Computed values

ωB97M-V//r2SCAN+rVV10 gives a neutral B atom on Ga's site in H-covered GaN(000-1) (H on three top atoms in four, 1.05 nm² cell) (remark: r2SCAN+rVV10 missed its lab check) a total-energy difference E$_{2nd}$ layer − E$_{6th}$ layer of -0.88 eV and a segregation energy from the sixth to the fourth atomic layer, negative if favourable of -0.08 eV.